DFT results

According to r2SCAN, a film, in (11-20) orientation, of TiV2C2 (≈7-Å-thick layer with the outermost Ti substituted by Zr, indices in the ordered crystal's lattice basis) has an average DOS within approximately ±0.2 eV of the Fermi level of 0.425 states/eV per atom, a spin polarisation in the vicinity of the Fermi level of 5.46 % and a maximum spin magnetic moment on a single atom of 0.737 Bohr magnetons.